Simulation summary

When a vacancy–Hf defect pair (Vac_{Y}–Hf_{Y}) in cubic Y₂O₃ in Ia-3 (charge -1, spin 1/2, on the Y site with 6 O at a mean 2.28 Å and the Y site with 6 O at a mean 2.28 Å, about C1 symmetry, nucleus: Y with 6 O at 2.23 to 2.32 Å, 2.3 Å from the atom with the most spin) is calculated with PBEsol on HSE06 geometries (remark: this charge is never the stable one; the isotropic part lacks core polarization), the isotropic hyperfine constant a of yttrium-89 is 5.42 MHz and the axial component b of the ⁸⁹Y hyperfine tensor (where A∥ = a + 2b) is -0.43 MHz.